Simulation summary

Crystal & Symmetry & System & experimental value & Functional & Remark & Result \\
\hline
AlGaHfMoO8 & Cm & -2.4% biaxial strain in the (010) plane & - & vdW-DF-C09 & doubtful & directional harmonic mean hole mass ⟨1/m_h*⟩⁻¹ 7.620 mₑ \\
Zn2Sn2P3As & C2 & -1% biaxial strain in the (010) plane & - & GLLB-SC & - & directional harmonic mean hole mass ⟨1/m_h*⟩⁻¹ 0.169 mₑ \\
orthorhombic Ge2Si & Imma, No. 74 & +0.75% shear strain between [001] and [100] & - & rev-vdW-DF2 & - & directional harmonic mean hole mass ⟨1/m_h*⟩⁻¹ 0.081 mₑ; E(ε) − E(0) 0.248 meV per atom; τ 0.466 GPa \\
trigonal MgO6Zn5 & P3m1, No. 156 & - & - & PBE & - & directional harmonic mean hole mass ⟨1/m_h*⟩⁻¹ 0.676 mₑ \\
tetragonal ordered Ge0.5Sn0.5O & P4mm, No. 99 & - & - & LDA & - & directional harmonic mean hole mass ⟨1/m_h*⟩⁻¹ 1.017 mₑ \\
Zn3SeTe2 & Imm2 & - & - & PBE & - & directional harmonic mean hole mass ⟨1/m_h*⟩⁻¹ 0.181 mₑ; polycrystalline shear modulus in the Voigt-Reuss-Hill approximation 23.68 GPa; Hill Young's modulus E_H 60.82 GPa; ν (Hill average) 0.284; longitudinal wave velocity of the polycrystalline aggregate 3.833 km/s \\
rhombohedral BiLi2NbO6 & R-3, No. 148 & - & - & PBE+U & - & directional harmonic mean hole mass ⟨1/m_h*⟩⁻¹ 2.293 mₑ \\
trigonal ordered Mg0.25Zn0.75O & P3m1, No. 156 & +1% biaxial strain in the (11-20) plane & - & LDA & - & directional harmonic mean hole mass ⟨1/m_h*⟩⁻¹ 0.626 mₑ \\
antifluorite lithium telluride & Fm-3m, No. 225 & - & - & r2SCAN & - & directional harmonic mean hole mass ⟨1/m_h*⟩⁻¹ 0.499 mₑ \\
rhombohedral Al4C3 & R-3m & - & - & PBE & - & directional harmonic mean hole mass ⟨1/m_h*⟩⁻¹ 0.722 mₑ \\
hexagonal ordered InGa0.5Al0.5S3 & P-6m2, No. 187 & - & - & PBEsol & - & directional harmonic mean hole mass ⟨1/m_h*⟩⁻¹ 0.795 mₑ \\
trigonal ordered CuAl0.5Ga0.5O2 & P-3m1, No. 164 & - & - & PBE & doubtful & directional harmonic mean hole mass ⟨1/m_h*⟩⁻¹ 3.411 mₑ \\
cubic calcium hafnate & - & - & - & LDA & doubtful & directional harmonic mean hole mass ⟨1/m_h*⟩⁻¹ 1.210 mₑ \\
monoclinic BaO4Sn3 & Cm, No. 8 & at 2 GPa & - & PBEsol & - & directional harmonic mean hole mass ⟨1/m_h*⟩⁻¹ 1.075 mₑ \\
rhombohedral ordered YSc0.5In0.5N2 & R3m, No. 160 & - & - & PBE & - & directional harmonic mean hole mass ⟨1/m_h*⟩⁻¹ 0.431 mₑ \\
BaCaTi2O6 & Fm-3m & +1.5% biaxial strain in the (111) plane & - & vdW-DF-cx & doubtful: the result may have an error that comes from the set-up or the analysis & directional harmonic mean hole mass ⟨1/m_h*⟩⁻¹ 1.251 mₑ \\
orthorhombic Be2F6Zn & C222, No. 21 & +0.8% biaxial strain in the (001) plane & - & r2SCAN & - & directional harmonic mean hole mass ⟨1/m_h*⟩⁻¹ 3.897 mₑ; E(ε) − E(0) 0.108 meV per atom; average in-plane stress (tensile positive) 0.329 GPa \\
monoclinic AlGa3N6Sc2 & P2/m, No. 10 & - & - & PBEsol & doubtful & directional harmonic mean hole mass ⟨1/m_h*⟩⁻¹ 0.601 mₑ \\
monoclinic Be3S4Se2Zn3 & Cm, No. 8 & +0.5% uniaxial strain along [001] & - & PBEsol & - & directional harmonic mean hole mass ⟨1/m_h*⟩⁻¹ 0.402 mₑ \\
hexagonal silicon carbide & P-6m2, No. 187 & +2.4% biaxial strain in the (0001) plane & SiC (6H, P63mc): hole mass 1 m_e (p-type, Hall measurements) & GFN1-xTB (tight binding) & doubtful & directional harmonic mean hole mass ⟨1/m_h*⟩⁻¹ 1.751 mₑ \\
Ga2PAs & Cm & - & - & vdW-DF & - & directional harmonic mean hole mass ⟨1/m_h*⟩⁻¹ 0.126 mₑ \\
Li4TeO5 & P-1 & -4.5% biaxial strain in the (010) plane, other dimensions held & - & PW91 & - & directional harmonic mean hole mass ⟨1/m_h*⟩⁻¹ 2.151 mₑ \\
tetragonal CsKMgSe2 & P-4m2, No. 115 & at 1.5 GPa & - & r2SCAN & doubtful & directional harmonic mean hole mass ⟨1/m_h*⟩⁻¹ 1.386 mₑ \\
orthorhombic Ge3N8Zr3 & Imm2, No. 44 & -1% uniaxial strain along [001] & - & PBE & doubtful & directional harmonic mean hole mass ⟨1/m_h*⟩⁻¹ 2.874 mₑ \\